[r2SCAN] TbNiSiH2(10-12) (space group P63/mmc), no spin: work function = 3.99 eV
[a search for hops corrected in HSE06 (with a learned potential, which alone relaxed some or all structures)] TlNbO3 (thallium niobium oxide) (space group R3m), ion: O, by: vacancy, directions: 3 (remark: here with no correction for the supercell's size): migration barrier for O by vacancies in all three directions, by HSE06 = 0.11 eV
[PBEsol] Y5Ni10Cu2 (space group Imm2): formation energy = -0.37 eV per atom
[r2SCAN] Cs3W2Si2N8 (space group Pmm2) (remark: the magnetic order is undecided): largest atomic moment = 0.23 μB, magnetisation = 0.04 T, size of the spin polarisation at Fermi level = 66 %, lead of parallel spins over the best other order = 2 meV per magnetic atom